Calculated properties

Formula & Case & Functional & Remark & Mean initial-state O 1s core-level shift (CLS) in binding energy vs. the same atoms without the defect [eV] \\
\hline
amorphous InGaZnO4 of low density (5.53 g/cm³) & 7 non-hydroxyl O atoms (those within 4 Å of the defect) at interstitial H (charge -1; as a hydroxyl; nearest metals Zn at 2.5 Å, Zn at 2.5 Å, Zn at 2.7 Å, Zn at 3.2 Å and Zn at 3.6 Å) & DFT (r2SCAN) & not checked against measurements; a learned potential made the glass; it may ionize in a larger cell; metals trap two of the electrons, and in HSE06 such forms are almost never as stable as charge +1; includes a lasting rearrangement of the glass; without the cell's charged background, about 0.2 eV higher per unit of positive charge & -0.12 \\